copper silver bromide CuAgBr2 (P-4m2, tetragonal) by PBE0 (remark: doubtful: it includes the strain energy of another functional's geometry) => mixing energy relative to AgBr and CuBr in the F-43m structure 7.467 meV per atom